Computed values

r2SCAN gives orthorhombic ScPd8Bi2 (Immm, no. 71) an interband contribution to ε2 at 0.5 eV of 74, an interband contribution to ε2 at 0.75 eV of 45, an interband contribution to ε2 at 1 eV of 33, an interband contribution to ε2 at 1.25 eV of 30, an interband contribution to ε2 at 1.5 eV of 30 and an interband contribution to ε2 at 2 eV of 21.